Calculated properties

Crystal & Symmetry & Case & Method & Result \\
\hline
SnPtTi & #194 & on the lattice of TiPtAl & DFT-PBEsol & D(E) averaged from about 0.2 eV below to about 0.2 eV above E$_F$ 0.686 states/eV per atom \\
CuRuW & #107 & -2% biaxial strain in the (110) plane & rMS-RPBEl & D(E) averaged from about 0.2 eV below to about 0.2 eV above E$_F$ 0.892 states/eV per atom; average v$_F$ 2.289 10⁵ m/s \\
SnCoAu$_2$ & #216 & - & DFT-HSE06 & D(E) averaged from about 0.2 eV below to about 0.2 eV above E$_F$ 0.202 states/eV per atom; spin polarisation near the Fermi level -11.76 %; largest atomic spin magnetic moment 1.974 Bohr magnetons \\
Ru3Ag2Cu2 & I4mm & - & optB88-vdW & D(E) averaged from about 0.2 eV below to about 0.2 eV above E$_F$ 1.025 states/eV per atom \\
TiHf$_2$Se$_6$ & #148 & - & DFT (LDA) & D(E) averaged from about 0.2 eV below to about 0.2 eV above E$_F$ 0.112 states/eV per atom \\
Co$_5$PtPd$_2$ & #65 & - & DFT-r2SCAN & D(E) averaged from about 0.2 eV below to about 0.2 eV above E$_F$ 0.665 states/eV per atom; spin polarisation near the Fermi level -62.02 %; largest atomic spin magnetic moment 2.118 Bohr magnetons \\
Y$_4$SeO$_2$ & #166 & +1% biaxial strain in the (11-20) plane & DFT-r2SCAN & D(E) averaged from about 0.2 eV below to about 0.2 eV above E$_F$ 0.434 states/eV per atom; energy relative to the unstrained structure 2.220 meV/atom; average in-plane normal stress (+ tensile, − compressive) 1.777 GPa \\
delta-tungsten mononitride & - & +4.5% uniaxial strain along [0001], other dimensions held & optB88-vdW & D(E) averaged from about 0.2 eV below to about 0.2 eV above E$_F$ 0.578 states/eV per atom; average v$_F$ 6.597 10⁵ m/s; energy relative to the unstrained structure 39.30 meV/atom; uniaxial stress (tension positive) 26.95 GPa \\
Pt$_2$LaP & #65 & - & MS0 & D(E) averaged from about 0.2 eV below to about 0.2 eV above E$_F$ 0.594 states/eV per atom \\
Ru$_6$MoCr & #187 & +3% uniaxial strain along [11-20], other dimensions held & DFT-r2SCAN & D(E) averaged from about 0.2 eV below to about 0.2 eV above E$_F$ 1.079 states/eV per atom; energy relative to the unstrained structure 18.60 meV/atom; uniaxial stress (tension positive) 13.83 GPa \\
AlMo & #51 & - & DFT-r2SCAN & D(E) averaged from about 0.2 eV below to about 0.2 eV above E$_F$ 0.530 states/eV per atom; average v$_F$ 5.453 10⁵ m/s \\
C15 uranium dialuminide & - & - & DFT-PBEsol & D(E) averaged from about 0.2 eV below to about 0.2 eV above E$_F$ 1.757 states/eV per atom; spin polarisation near the Fermi level 33.79 %; largest atomic spin magnetic moment 1.930 Bohr magnetons \\
Y$_2$LaCaTe$_4$ & #10 & -0.8% uniaxial strain along [001] & DFT-PBEsol & D(E) averaged from about 0.2 eV below to about 0.2 eV above E$_F$ 0.523 states/eV per atom; energy relative to the unstrained structure 0.272 meV/atom; uniaxial stress (tension positive) -0.356 GPa \\
CoNiCu4Al4 & Cm & -0.5% uniaxial strain along [001] & DFT-r2SCAN & D(E) averaged from about 0.2 eV below to about 0.2 eV above E$_F$ 0.515 states/eV per atom; energy relative to the unstrained structure 0.174 meV/atom; uniaxial stress (tension positive) -0.682 GPa \\
NiNbSi$_3$ & #65 & +1.6% uniaxial strain along [001] & vdW-DF3-opt2 & D(E) averaged from about 0.2 eV below to about 0.2 eV above E$_F$ 0.496 states/eV per atom \\
WNb2S6 & P-6m2 & - & DFT-r2SCAN & D(E) averaged from about 0.2 eV below to about 0.2 eV above E$_F$ 0.580 states/eV per atom \\
GaY$_3$O & #221 & - & TM & D(E) averaged from about 0.2 eV below to about 0.2 eV above E$_F$ 0.551 states/eV per atom \\
CrTaTi$_4$Si$_4$ & #156 & - & DFT-PBEsol & D(E) averaged from about 0.2 eV below to about 0.2 eV above E$_F$ 0.798 states/eV per atom; spin polarisation near the Fermi level 3.96 %; largest atomic spin magnetic moment 0.458 Bohr magnetons \\
tungsten (W) & #66 & - & r2SCAN+SOC & D(E) averaged from about 0.2 eV below to about 0.2 eV above E$_F$ 0.778 states/eV per atom \\
CuLaO$_3$ & #167 & +0.5% biaxial strain in the (0001) plane & TASK & D(E) averaged from about 0.2 eV below to about 0.2 eV above E$_F$ 0.246 states/eV per atom \\
MgZrCo2 & Fm-3m & +4.5% biaxial strain in the (110) plane & OFR2 & D(E) averaged from about 0.2 eV below to about 0.2 eV above E$_F$ 0.425 states/eV per atom; average v$_F$ 3.110 10⁵ m/s \\
YCo2As2 & I4/mmm & - & HSE03 & D(E) averaged from about 0.2 eV below to about 0.2 eV above E$_F$ 0.270 states/eV per atom; spin polarisation near the Fermi level -7.23 %; largest atomic spin magnetic moment 1.152 Bohr magnetons \\
tantalum(IV) sulfide (TaS$_2$) & #166 & at 4 GPa & MGGAC & D(E) averaged from about 0.2 eV below to about 0.2 eV above E$_F$ 0.460 states/eV per atom; average v$_F$ 5.705 10⁵ m/s \\
tantalum diselenide (TaSe$_2$) & #42 & -1% biaxial strain in the (010) plane & r2SCAN+D3(BJ) & D(E) averaged from about 0.2 eV below to about 0.2 eV above E$_F$ 0.760 states/eV per atom; average v$_F$ 2.755 10⁵ m/s; energy relative to the unstrained structure 3.151 meV/atom; average in-plane normal stress (+ tensile, − compressive) -2.300 GPa \\